Simulation summary

According to r2SCAN+U, Ni4MgCu3O12 [Im-3] has a formation energy per atom of -0.93 eV per atom. According to r2SCAN, Be4Pt5Ti [P4/mmm] has a Ti-projected spin moment magnitude from a calculation with spin-orbit coupling of 0.60 μB. At the r2SCAN shifted to the HSE06 gap + SOC level, BiCa2Rb2P [P4mm] shows a refractive index extrapolated to infinite wavelength of 2.50, an ε_inf of 6.25, a refractive index at 589 nm of 3.08, a Δn (long-wavelength limit) of 0.004, a Δn at 589 nm of 0.232 and a direct absorption onset at α = 1 μm⁻¹ of 1.59 eV. At the r2SCAN level, Pd7GeSb2 [I4/mmm] shows a real relative permittivity (n² − k²) at 633 nm of -6.8 and a dielectric loss factor ε″ at 633 nm wavelength of 20. According to r2SCAN+rVV10, La2AsN [P2/c] has a C44 of 29.6 GPa, a C55 of 38.4 GPa, a C66 of 10.4 GPa, a C15 of -7.4 GPa, a C25 of 1.0 GPa and a C35 of 3.6 GPa. According to r2SCAN, Sn2NiMg [Cmcm] has a volume-normalised absorption cross-section of a small spherical particle in water over 400–700 nm of 12 μm²/μm³ and a volume-normalised absorption cross-section of a small spherical particle in water over 700–1350 nm of 3.9 μm²/μm³. At the r2SCAN level, RhFe3Mo6N2 [P2_1] shows a mean Mo Bader volume of 13.7 Å3, a mean Fe Bader volume of 12.1 Å3, a mean Rh Bader volume of 16.7 Å3 and a mean N Bader volume of 8.5 Å3. According to r2SCAN, Hf2GeSb3 [P-4m2] has an imaginary dielectric function ε2 (interband only) at 0.5 eV of 36, an imaginary dielectric function ε2 (interband only) at 0.75 eV of 23, an imaginary dielectric function ε2 (interband only) at 1 eV of 23, an imaginary dielectric function ε2 (interband only) at 1.25 eV of 19, an imaginary dielectric function ε2 (interband only) at 1.5 eV of 17 and an imaginary dielectric function ε2 (interband only) at 2 eV of 24.